{"formula": "Fe2Sr3O5Cl2", "sg": "I4/mmm", "xc": "HSE", "high-frequency dielectric constant ε_∞": 4.08, "refractive index": 2.02, "linear birefringence": 0.106, "reflectance R (hν < E_g)": 0.114, "electronic polarizability α_e [Å³ per formula unit]": 22.6}
{"formula": "Tb3Si2S8I", "sg": "C2/c", "xc": "HSE", "high-frequency dielectric constant ε_∞": 5.85, "refractive index": 2.42, "linear birefringence": 0.033, "reflectance R (hν < E_g)": 0.172, "electronic polarizability α_e [Å³ per formula unit]": 46.7}
{"formula": "BaCuPO4F", "sg": "P212121", "xc": "HSE", "high-frequency dielectric constant ε_∞": 2.97, "refractive index": 1.72, "linear birefringence": 0.055, "reflectance R (hν < E_g)": 0.071, "electronic polarizability α_e [Å³ per formula unit]": 9.86}
{"formula": "KNaSmTaO5", "sg": "P4/nmm", "xc": "HSE", "high-frequency dielectric constant ε_∞": 3.11, "refractive index": 1.76, "linear birefringence": 0.043, "reflectance R (hν < E_g)": 0.076, "electronic polarizability α_e [Å³ per formula unit]": 13.1}
{"formula": "scheelite-type BaWO4", "sg": "I41/a", "measured": "refractive index = 1.84 (tetragonal, at 1064 nm)", "xc": "r²SCAN", "high-frequency dielectric constant ε_∞": 3.27, "ε_ion": 5.42, "refractive index": 1.81, "linear birefringence": 0.000, "reflectance R (hν < E_g)": 0.083, "electronic polarizability α_e [Å³ per formula unit]": 10.4}
{"formula": "wurtzite-derived Mg2SbN3", "sg": "Cmc21", "xc": "HSE", "high-frequency dielectric constant ε_∞": 4.74, "refractive index": 2.18, "linear birefringence": 0.089, "reflectance R (hν < E_g)": 0.137, "electronic polarizability α_e [Å³ per formula unit]": 10.7}
{"formula": "V2MgO4", "sg": "C2/c", "xc": "HSE", "high-frequency dielectric constant ε_∞": 4.50, "refractive index": 2.12, "linear birefringence": 0.106, "reflectance R (hν < E_g)": 0.129, "electronic polarizability α_e [Å³ per formula unit]": 9.56}
{"formula": "WDyO4Br", "sg": "P-1", "xc": "r²SCAN", "high-frequency dielectric constant ε_∞": 3.62, "ε_ion": 5.86, "refractive index": 1.90, "linear birefringence": 0.093, "reflectance R (hν < E_g)": 0.097, "electronic polarizability α_e [Å³ per formula unit]": 13.9}
{"formula": "1T-Gd2CCl2", "sg": "P-3m1", "xc": "HSE", "high-frequency dielectric constant ε_∞": 6.17, "refractive index": 2.48, "linear birefringence": 0.717, "reflectance R (hν < E_g)": 0.181, "electronic polarizability α_e [Å³ per formula unit]": 17.0}
{"formula": "SiO2", "sg": "C2221", "measured": "size of the birefringence = 0.003 (α-tridymite, at 589 nm); SiO2 (phase not stated): refractive index = 1.55 (mean index); SiO2 (α-quartz, P3121): electronic permittivity = 2.4", "xc": "HSE", "high-frequency dielectric constant ε_∞": 2.12, "refractive index": 1.46, "linear birefringence": 0.002, "reflectance R (hν < E_g)": 0.035, "electronic polarizability α_e [Å³ per formula unit]": 2.90}
{"formula": "TaCs2Cl6", "sg": "Fm-3m", "xc": "r2SCAN+rVV10 and HSE06", "high-frequency dielectric constant ε_∞": 3.01, "ε_ion": 2.27, "refractive index": 1.73, "linear birefringence": 0.000, "reflectance R (hν < E_g)": 0.072, "electronic polarizability α_e [Å³ per formula unit]": 25.5}
{"formula": "HfP2S6", "sg": "R3", "xc": "HSE", "high-frequency dielectric constant ε_∞": 5.47, "refractive index": 2.34, "linear birefringence": 0.419, "reflectance R (hν < E_g)": 0.161, "electronic polarizability α_e [Å³ per formula unit]": 29.9}
{"formula": "Mo2Ca2Sr3BaO12", "sg": "R3m", "xc": "HSE", "high-frequency dielectric constant ε_∞": 4.07, "refractive index": 2.02, "linear birefringence": 0.011, "reflectance R (hν < E_g)": 0.114, "electronic polarizability α_e [Å³ per formula unit]": 34.4}
{"formula": "Ba2SiSe5", "sg": "Cm", "xc": "r2SCAN and r2SCAN+rVV10", "high-frequency dielectric constant ε_∞": 5.62, "ε_ion": 7.36, "refractive index": 2.37, "linear birefringence": 0.107, "reflectance R (hν < E_g)": 0.165, "electronic polarizability α_e [Å³ per formula unit]": 35.1}
{"formula": "ErNaCl4", "sg": "P2/c", "xc": "r2SCAN and r2SCAN+rVV10", "high-frequency dielectric constant ε_∞": 2.77, "ε_ion": 3.50, "refractive index": 1.66, "linear birefringence": 0.051, "reflectance R (hν < E_g)": 0.062, "electronic polarizability α_e [Å³ per formula unit]": 13.9}
{"formula": "MgH2Se2O6", "sg": "P21/c", "xc": "HSE", "high-frequency dielectric constant ε_∞": 2.83, "refractive index": 1.68, "linear birefringence": 0.076, "reflectance R (hν < E_g)": 0.065, "electronic polarizability α_e [Å³ per formula unit]": 12.0}
{"formula": "ZnNaP", "sg": "P4/nmm", "xc": "r²SCAN", "high-frequency dielectric constant ε_∞": 7.87, "ε_ion": 7.82, "refractive index": 2.80, "linear birefringence": 0.457, "reflectance R (hν < E_g)": 0.225, "electronic polarizability α_e [Å³ per formula unit]": 9.26}
{"formula": "Sr3La3Zn2RuO12", "sg": "Cm", "xc": "r2SCAN and PBEsol+U", "remark": "has imaginary modes", "high-frequency dielectric constant ε_∞": 5.50, "refractive index": 2.35, "linear birefringence": 0.072, "reflectance R (hν < E_g)": 0.162, "electronic polarizability α_e [Å³ per formula unit]": 41.8, "maximum polar-mode LO frequency ω_LO [cm^-1]": 762}
{"formula": "AgYOSe", "sg": "P4/nmm", "xc": "HSE", "high-frequency dielectric constant ε_∞": 6.49, "refractive index": 2.55, "linear birefringence": 0.073, "reflectance R (hν < E_g)": 0.190, "electronic polarizability α_e [Å³ per formula unit]": 11.3}
{"formula": "V2CuSrO7", "sg": "Pnma", "xc": "r2SCAN and HSE06", "remark": "has imaginary modes", "high-frequency dielectric constant ε_∞": 3.79, "refractive index": 1.95, "linear birefringence": 0.126, "reflectance R (hν < E_g)": 0.103, "electronic polarizability α_e [Å³ per formula unit]": 16.8, "maximum polar-mode LO frequency ω_LO [cm^-1]": 1057}
{"formula": "CrGaSe3", "sg": "Pnma", "xc": "r2SCAN and PBEsol+U", "high-frequency dielectric constant ε_∞": 8.74, "ε_ion": 2.36, "refractive index": 2.96, "linear birefringence": 0.360, "reflectance R (hν < E_g)": 0.244, "electronic polarizability α_e [Å³ per formula unit]": 20.8}
{"formula": "PtCu2Ho2Ba3O10", "sg": "C2/m", "xc": "HSE", "high-frequency dielectric constant ε_∞": 4.35, "refractive index": 2.09, "linear birefringence": 0.158, "reflectance R (hν < E_g)": 0.124, "electronic polarizability α_e [Å³ per formula unit]": 32.3}
{"formula": "InLa3Se6", "sg": "Cmc21", "xc": "HSE", "high-frequency dielectric constant ε_∞": 6.37, "refractive index": 2.52, "linear birefringence": 0.087, "reflectance R (hν < E_g)": 0.187, "electronic polarizability α_e [Å³ per formula unit]": 46.0}
{"formula": "CuAgBa2Se2F2", "sg": "P-4m2", "xc": "r²SCAN", "remark": "has imaginary modes", "high-frequency dielectric constant ε_∞": 5.23, "refractive index": 2.29, "linear birefringence": 0.327, "reflectance R (hν < E_g)": 0.153, "electronic polarizability α_e [Å³ per formula unit]": 24.1, "maximum polar-mode LO frequency ω_LO [cm^-1]": 344}